Computed values

Calculations on the neutral point defect V(Nb) in LuNbN2 (P6_3/mmc) (32-atom cell, from the pure elements) with r2SCAN meta-GGA yield a defect formation enthalpy ΔHf of 5.17 eV.
With r²SCAN+rVV10, we obtain for the point defect Ge(Al) in YAP (YAlO3) (1 in 8) a total magnetic moment per cell of 1 Bohr magnetons and a largest single-site spin moment (m_max) of 0.308 Bohr magnetons.